First-principles data

Q: What does DFT-PBEsol give for cubic intermetallic CrMn2Pt (space group Fm-3m, no. 225) (remark: doubtful)?
A: The K0 is 143 GPa.

Task: estimate the DFT-PBEsol result for monoclinic Mg2Ni2Si3 (magnesium nickel silicide) (space group C2/m, no. 12) (-2% uniaxial strain along [100]).
Answer: computed band gap 0.00 eV

Q: What does r2SCAN+D3(BJ) give for monoclinic intermetallic YIrAgAl5 (space group C2/m, no. 12) (-2% uniaxial strain along [010])?
A: The near-Fermi-level density of states (DOS, window half-width ≈ 0.4 eV) is 0.308 states/eV per atom, the strain energy Es is 3.024 meV per atom and the uniaxial stress (tension positive) is -2.862 GPa.

Q: What does SevenNet-0 (machine-learned potential) give for rhombohedral intermetallic Mn3Fe2Co2 (space group R3m, no. 160) (remark: without LO-TO splitting)?
A: The highest phonon wavenumber at q = 0 (without LO–TO splitting) is 305 cm^-1.

Task: estimate the PET-OMat-S (machine-learned potential) result for rhombohedral Ta5C3P2 (space group R-3m, no. 166) (+1.5% uniaxial strain along [0001]).
Answer: average volume per atom 13.1 Å³ per atom

Task: estimate the WC result for Sr2TaZrO6 (space group R-3) (on the lattice of Ca2TaZrO6).
Answer: near-Fermi-level density of states (DOS, window half-width ≈ 0.2 eV) 0.198 states/eV per atom

Task: estimate the DFT-r2SCAN result for monoclinic Pb3CdSSe3 (space group Cm, no. 8).
Answer: ΔHf -0.67 eV/atom

Q: What does DFT-PBEsol give for orthorhombic Ca4N2Se (space group Cmcm, no. 63) (at 5 GPa)?
A: The average volume per atom is 18.1 Å³ per atom.

Task: estimate the DFT-r2SCAN result for orthorhombic intermetallic VAu2 (space group Immm, no. 71) (remark: not the ground state; doubtful: it relaxed to a cell whose proportions differ from the given one's by over 8%; without LO-TO splitting).
Answer: highest phonon wavenumber at q = 0 (without LO–TO splitting) 206 cm^-1

Task: estimate the DFT-PBEsol result for trigonal SrCoAlO6 (strontium cobalt aluminum oxide) (space group P-31c, no. 163) (remark: doubtful: two programs disagree under PBEsol).
Answer: ΔHf -1.67 eV/atom

Task: estimate the DFT-PBEsol result for rhombohedral HgZn4S2Se3 (space group R3m, no. 160).
Answer: ΔHf -0.59 eV/atom

Task: estimate the AM05 result for monoclinic Mg3Y2LuN3O3 (space group C2/m, no. 12) (on the lattice of Mg3LuSc2N3O3).
Answer: computed smallest direct gap 0.422 eV

Q: What does DFT-HSE06 give for Ga3AlPAs3 (space group P3m1) (+1% biaxial strain in the (10-10) plane)?
A: The computed smallest direct gap is 1.669 eV.

Task: estimate the DFT-HSE06 result for Mg6Cd2Zn4Te3Se9 (space group Pm).
Answer: computed band gap 1.54 eV

Q: What does DFT (LDA) give for orthorhombic Hg2Cd2STe3 (space group Pmmm, no. 47) (remark: doubtful: it includes the strain energy of another functional's geometry)?
A: The ΔHf is -0.20 eV/atom.

Task: estimate the DFT-r2SCAN result for monoclinic Cu2B2S3Se (space group C2, no. 5) (C2 order with 42% unlike pairs).
Answer: direction-averaged hole mass mh (harmonic mean) 0.715 m_e and energy relative to the C2 ordering with 50% unlike pairs 1.523 meV per atom

Task: estimate the DFT-r2SCAN result for Fe3As2O8 (space group P-1) (+2% biaxial strain in the (001) plane, other dimensions held).
Answer: highest spin moment of any atom 3.492 Bohr magnetons and average in-plane normal stress (+ tensile, − compressive) 4.195 GPa

Task: estimate the DFT-PBEsol result for trigonal intermetallic NiCo2Pd (space group P3m1, no. 156).
Answer: average volume per atom 11.6 Å³ per atom

Q: What does DFT-PBEsol give for Fr2AsOF5 (space group I4mm) (at 1.5 GPa) (remark: doubtful)?
A: The direction-averaged hole mass mh (harmonic mean) is 2.049 m_e.

Q: What does DFT-PBEsol give for RbLaS2 (space group R-3m)?
A: The lowest optical phonon frequency at Γ (imaginary shown as negative) is 68.92 cm^-1, the average high-frequency dielectric constant is 4.825, the static refractive index n(0) averaged over directions is 2.196 and the refractive index difference ne − no is -0.273.

Q: What does SevenNet-l3i5 (machine-learned potential) give for tetragonal intermetallic CrPt4 (space group I4/m, no. 87) (remark: not the ground state)?
A: The lowest optical phonon frequency at Γ (imaginary shown as negative) is 67.55 cm^-1.

Task: estimate the PBEsol+D3(BJ) result for trigonal CdHgSSe (space group P3m1, no. 156) (-1.6% biaxial strain in the (0001) plane).
Answer: average volume per atom 26.1 Å³ per atom

Task: estimate the HISS result for tetragonal intermetallic Hf5Fe4Ga (space group P4/mmm, no. 123) (remark: doubtful).
Answer: spin polarisation near the Fermi level 29.89 %

Q: What does DFT-HSE06 give for ZrTa3Pt2Ge4 (space group Cm)?
A: The average volume per atom is 16.7 Å³ per atom.